DFT results

Q: What does HSE06 on r²SCAN+rVV10 geometries give for B1-phase Al0.75Sc0.25N with Zn occupying 4.17% and Si occupying 4.17% of cation sites (stress-free, one quasi-random Al32Sc12Si2Zn2N48 cell) (remark: not checked against measurements)?
A: The valence band offset relative to the wurtzite phase (anion-aligned) is 0.86 eV and the conduction band edge position relative to the wurtzite conduction band edge, aligned at the anions is -0.48 eV.

Q: What does HSE06 on r²SCAN+rVV10 geometries give for B1-phase GaN with Li occupying 4.17% and Hf occupying 8.33% of cation sites (stress-free, one quasi-random Ga42Hf4Li2N48 cell) (remark: not checked against measurements)?
A: The valence band offset relative to the wurtzite phase (anion-aligned) is -0.19 eV and the conduction band edge position relative to the wurtzite conduction band edge, aligned at the anions is -0.70 eV.

Task: estimate the HSE06 on r²SCAN+rVV10 geometries result for gallium and yttrium co-doped zinc blende AlN, 12.5 at.% Ga and 12.5 at.% Y on the cation sublattice (stress-free, one quasi-random Al36Ga6Y6N48 cell) (remark: not checked against measurements).
Answer: valence band offset relative to the wurtzite phase (anion-aligned) -0.07 eV and conduction band edge position relative to the wurtzite conduction band edge, aligned at the anions -0.37 eV

Q: What does HSE06 on r²SCAN+rVV10 geometries give for layered hexagonal (held flat) Al0.67Sc0.33N with Mg on 2.08% of the cation sites and Si on 2.08% of the cation sites (stress-free, one quasi-random Al30Sc16SiMgN48 cell) (remark: not checked against measurements)?
A: The valence band offset relative to the wurtzite phase (anion-aligned) is 1.21 eV and the conduction band edge position relative to the wurtzite conduction band edge, aligned at the anions is -0.55 eV.

Task: estimate the HSE06 on r²SCAN+rVV10 geometries result for zinc blende GaN with Mg on 4.17% of the cation sites and Ge on 4.17% of the cation sites (stress-free, one quasi-random Ga44Mg2Ge2N48 cell) (remark: not checked against measurements).
Answer: valence band offset relative to the wurtzite phase (anion-aligned) 0.21 eV and conduction band edge position relative to the wurtzite conduction band edge, aligned at the anions -0.20 eV

Task: estimate the HSE06 on r²SCAN+rVV10 geometries result for Li-Sc co-doped h-BN-like ZnO (16.7% Li, 16.7% Sc of cation sites), constrained to be planar (stress-free, one quasi-random Zn32Li8Sc8O48 cell) (remark: not checked against measurements).
Answer: valence band offset relative to the wurtzite phase (anion-aligned) 0.37 eV and conduction band edge position relative to the wurtzite conduction band edge, aligned at the anions 0.09 eV

Task: estimate the HSE06 on r²SCAN+rVV10 geometries result for B1-phase ZnO with Na occupying 16.7% and Ga occupying 16.7% of cation sites (stress-free, one quasi-random Zn32Na8Ga8O48 cell) (remark: not checked against measurements).
Answer: valence band offset relative to the wurtzite phase (anion-aligned) -0.68 eV and conduction band edge position relative to the wurtzite conduction band edge, aligned at the anions 0.43 eV